Q: What does DFT-PBE give for MnNiP (space group P-62m, no. 189) (-1.6% biaxial strain in the (0001) plane)?
A: The density of states within about 0.2 eV of the Fermi level is 0.559 states/eV per atom, the spin polarisation near the Fermi level is -53.92 %, the largest spin moment on one atom is 2.258 μB, the energy relative to the unstrained cell is 5.543 meV/atom and the mean in-plane stress, positive in tension is -5.193 GPa.

Task: estimate the r2SCAN+rVV10 result for WGeSi (space group I4mm, no. 107).
Answer: density of states within about 0.2 eV of the Fermi level 0.117 states/eV per atom

Q: What does DFT-PBEsol give for InAlCO (space group P3m1, no. 156) (-1.2% biaxial strain in the (0001) plane) (remark: doubtful: the average over energy may be far from the value at the Fermi level itself, and can even change the other way)?
A: The density of states within about 0.2 eV of the Fermi level is 0.144 states/eV per atom.

Task: estimate the DFT (LDA) result for RuCu2 (space group I4/mmm) (on the lattice of CoCu2).
Answer: density of states within about 0.2 eV of the Fermi level 0.731 states/eV per atom and mean Fermi velocity 4.659 10⁵ m/s

Q: What does DFT-PBE give for Cr₂AlB₂ MAB phase?
A: The density of states within about 0.2 eV of the Fermi level is 0.472 states/eV per atom.

Task: estimate the DFT-PBEsol result for an ultrathin sheet of WZrS₄ (+0.5% uniaxial strain in its plane, at right angles to a shortest lattice vector).
Answer: density of states within about 0.2 eV of the Fermi level 0.575 states/eV per atom

Q: What does r2SCAN+SOC give for TaWO₄ (space group P-6m2, no. 187) (+1.5% biaxial strain in the (0001) plane)?
A: The density of states within about 0.2 eV of the Fermi level is 0.469 states/eV per atom.

Task: estimate the DFT (r2SCAN) result for Pb₂TiRuO₆ (space group I4/m, no. 87) (-1.6% uniaxial strain along [001]).
Answer: density of states within about 0.2 eV of the Fermi level 0.237 states/eV per atom, spin polarisation near the Fermi level -100 %, largest spin moment on one atom 1.094 μB, energy relative to the unstrained cell 2.212 meV/atom and uniaxial stress, positive in tension -3.695 GPa

Task: estimate the DFT-PBEsol result for EuHfO₂Cl₂ (space group P4mm, no. 99) (remark: doubtful).
Answer: density of states within about 0.2 eV of the Fermi level 0.597 states/eV per atom and spin polarisation near the Fermi level 77.93 %

Q: What does rSCAN give for Mn6Ga2CN (space group P4/mmm) (-1.5% uniaxial strain along [001])?
A: The density of states within about 0.2 eV of the Fermi level is 0.566 states/eV per atom, the spin polarisation near the Fermi level is -37.90 % and the largest spin moment on one atom is 3.009 μB.

Q: What does DFT (LDA) give for Pt₃NiGeSi₃ (space group Pm, no. 6) (+1% uniaxial strain along [001])?
A: The density of states within about 0.2 eV of the Fermi level is 0.298 states/eV per atom.

Task: estimate the DFT-PBEsol result for an ultrathin sheet of hafnium ditelluride (remark: doubtful).
Answer: density of states within about 0.2 eV of the Fermi level 0.299 states/eV per atom